Calculated properties

Task: estimate the PBEsol on r²SCAN+rVV10 geometries result for a free-standing (100) slab of monoclinic (P21/c) HfO2 with 6 cation layers (H2O uptake: 3 per 27 Å² per face) (remark: not checked against measurements; some molecules are loosely bound and turn easily; sensitive to the arrangement of H).
Answer: unsigned vacuum potential jump ΔV_vac between opposite faces 1.22 eV

Task: estimate the PBEsol on r²SCAN+rVV10 geometries result for a free-standing (111) slab of monoclinic (P21/c) ZrO2 with 2 cation layers (H2O uptake: 4 per 49 Å² per face) (remark: not checked against measurements; sensitive to the arrangement of H).
Answer: unsigned vacuum potential jump ΔV_vac between opposite faces 0.01 eV

Q: What does LDA on r²SCAN+rVV10 geometries give for a free-standing (001) slab of monoclinic (P21/c) Hf0.5Zr0.5O2 with 6 cation layers (layered Hf/Zr ordering, 2 adsorbed NH3 per face, 27 Å² surface cell) (remark: not checked against measurements; sensitive to the arrangement of H)?
A: The unsigned vacuum potential jump ΔV_vac between opposite faces is 0.15 eV.

Task: estimate the PBEsol on r²SCAN+rVV10 geometries result for a freestanding (001)-oriented brookite (Pbca) TiO2 film 6 cation layers thick (Miller indices referred to a 9.2 × 5.4 × 5.1 Å cell, 2 NH3 adsorbed per 50 Å² surface cell on each side) (remark: not checked against measurements; sensitive to the arrangement of H).
Answer: unsigned vacuum potential jump ΔV_vac between opposite faces 0.01 eV

Task: estimate the PBEsol on r²SCAN+rVV10 geometries result for free-standing α-Al2O3 in the corundum structure (R-3c, (0001) slab, thickness = 8 cation layers) (Miller indices referred to a 4.8 × 4.8 × 13.0 Å cell, 2 HF adsorbed per 20 Å² surface cell on each side) (remark: not checked against measurements; sensitive to the arrangement of H).
Answer: unsigned vacuum potential jump ΔV_vac between opposite faces 1.47 eV

Task: estimate the r²SCAN+rVV10 result for an unsupported (100) nanosheet of 8 cation layers taken from cubic rock-salt MgO (Fm-3m) ((2×2) cell, 4 HF(ads)/35 Å² on each side) (remark: not checked against measurements; it may have no barrier to the lower form; sensitive to the arrangement of H; only metastable).
Answer: unsigned vacuum potential jump ΔV_vac between opposite faces 2.37 eV and ionisation energy change ΔIE from the bare film (bulk band-edge reference, two-face average) 2.07 eV

Task: estimate the PBEsol on r²SCAN+rVV10 geometries result for a freestanding GaN thin film with (11-20) orientation and 10 cation layers derived from the wurtzite structure (P63mc) (H2O uptake: 4 per 29 Å² per face) (remark: not checked against measurements; some molecules are loosely bound and turn easily; sensitive to the arrangement of H).
Answer: unsigned vacuum potential jump ΔV_vac between opposite faces 0.01 eV

Q: What does r²SCAN+rVV10 give for a free-standing β-Ga2O3 (100) slab (C2/m phase) with 6 cation layers (indexed on a 12.2 × 3.0 × 5.8 Å cell, 2×1 cell, with 2 × (O replaced by NH) on each face per 35 Å² cell) (remark: not checked against measurements; sensitive to the arrangement of H)?
A: The unsigned vacuum potential jump ΔV_vac between opposite faces is 0.00 eV and the ionisation energy change ΔIE from the bare film (bulk band-edge reference, two-face average) is -1.50 eV.

Task: estimate the LDA on r²SCAN+rVV10 geometries result for a freestanding AlN thin film with (11-20) orientation and 10 cation layers derived from the wurtzite structure (P63mc) (NH3 uptake: 1 per 27 Å² per face) (remark: not checked against measurements; sensitive to the arrangement of H).
Answer: unsigned vacuum potential jump ΔV_vac between opposite faces 0.00 eV